First-principles data

formula	symmetry	case	functional	result	experiment
orthorhombic NiBe	#63	-	r2SCAN	computed energy band gap 0.00 eV	-
trigonal Ba3Y2Hf2Si16N28	#156	helium interstitial defect	r2SCAN	interstitial helium binding energy -0.08 eV; volume change on inserting one He atom 0.2 Å3; net spin moment change of the simulation cell after inserting one helium atom 0.00 μ_B	-
tetragonal Cu2S	-	-	r2SCAN	heat of formation -0.20 eV per atom	Cu2S (orthorhombic): formation enthalpy = -79.5 kJ/mol, or -0.275 eV/atom (298 K)
monoclinic ordered Mg0.5Cd0.5As2 (110) surface	#14	-	r2SCAN	γ_surf 0.39 J/m^2	-